Computed values

We ran rev-vdW-DF2 on an ordered monolayer of the phosphonic acid C12H11O3P (R-PO(OH)2 → RPO3H* + ½ H2, R = biphenyl-4-yl) on clean Al(111) single-crystal surface (packing density 4.15 molecules/nm², 2 per supercell) (remark: not checked against measurements; a thicker slab binds a little more weakly; a proton has passed between the heads, so the equation gives their average form) and found that its ΔE_rxn per molecule (vs uncoated surface + gas, negative if favourable) is -3.08 eV and its monolayer formation energy per unit area from the uncoated surface and the gas (negative if favourable) is -12.8 eV/nm².